Computed values

IrFeMoGe (space group F4̄3m, #216)
functional: PBEsol+SOC
remark: not the ground state
electronic DOS in a window of about ±0.2 eV centered on the Fermi energy: 1.133 states/eV per atom
maximum atom-resolved spin moment: 2.303 μ_B
magnitude of the largest atomic orbital magnetic moment: 0.068 μ_B